Within r2SCAN on HSE06 geometries, a carbon-for-nitrogen substitution (CN) in 2H-aluminum nitride (charge 0, spin 1/2, about Cs symmetry, nucleus: Al with 3 N at 1.87 to 1.92 Å and 1 C at 1.95 Å, 1.95 Å from the atom with the most spin, mean of 2 alike) is found to have a ²⁷Al quadrupolar coupling constant of 4.13 MHz and a local spin population from Voronoi analysis of 0.019 electrons.

A vacancy of Al next to a vacancy of O in theta-Al2O3 [C2/m] (charge -2, spin 1/2, on the Al site with 4 O at a mean 1.77 Å and the O site with 3 Al at a mean 1.83 Å, about Cs symmetry, nucleus: Al with 6 O at 1.84 to 1.96 Å, part of the defect, 4.75 Å from the atom with the most spin) was studied in HSE06, where its ²⁷Al quadrupolar coupling constant equals 5.29 MHz, its asymmetry of the EFG tensor equals 0.68 and its local spin population from Voronoi analysis equals 0.000 electrons.